Calculated properties

TlCu2BiCl6 [R-3] was studied in DFT (PBEsol), where its volume equals 28.7 Å³ per atom. Within BEEF-vdW, Sn8IrPdLa4 [Cm] is found to have a density of states within about 0.4 eV of the Fermi level of 0.529 states/eV per atom. Within r2SCAN meta-GGA, RuCo2NiAl4 [P4/mmm] (+2.4% biaxial strain in the (100) plane) (remark: doubtful) is found to have an energy relative to the unstrained cell of 14.57 meV/atom and a mean in-plane stress, positive in tension of 7.798 GPa. Zn2MgS3 [I-4m2] was studied in HSE06@PBE, where its calculated band gap equals 3.66 eV. Within r2SCAN meta-GGA, CsGeSb [P63mc] (cell parameters taken from CsSnSb) is found to have a mean distance to the nearest neighbour of 3.224 Å and a mean distance from the Ge site to its 3 nearest neighbours of 2.881 Å. Within r2SCAN meta-GGA, HgSnPb2Te4 [P2/m] is found to have a formation energy of -0.31 eV per atom. Within DFT-LDA, Cd3GeS3Te [Amm2] is found to have a hole mass (harmonic mean over directions) of 0.659 m_e. Within HSE03, Al3Te2 [R-3m] is found to have a density of states within about 0.2 eV of the Fermi level of 0.263 states/eV per atom. Within DFT (PBEsol), SnSeO [P31] (+0.5% biaxial strain in the (0001) plane) is found to have a hole mass (harmonic mean over directions) of 1.353 m_e, an energy relative to the unstrained cell of 0.044 meV/atom and a mean in-plane stress, positive in tension of 0.167 GPa. B2 AlIr was studied in MS2 (remark: doubtful: the average over energy may be far from the value at the Fermi level itself, and can even change the other way), where its density of states within about 0.2 eV of the Fermi level equals 0.281 states/eV per atom. VCu2NaS4 [P-42m] (uniaxially strained by +2.4% along [110]) was studied in r2SCAN meta-GGA, where its volume equals 24.9 Å³ per atom. Within HSEsol, ZnTl2F4 [I4/mmm] (+2% equibiaxial strain in (001)) is found to have a calculated band gap of 4.87 eV.